Calculated properties

SiHCl3 adsorbed on Si-terminated PtSi(011) (axes b < a < c) precovered with 17.7 Pt per nm², 1.58 nm² cell by rev-vdW-DF2 (remark: an adsorbed state may be short-lived; it may split as it lands) → d(Cl_ads–Pt_surf), shortest 2.77 angstrom, maximum Cl-Si bond length within the adsorbate 2.08 angstrom, intra-adsorbate Si–H bond length 1.51 angstrom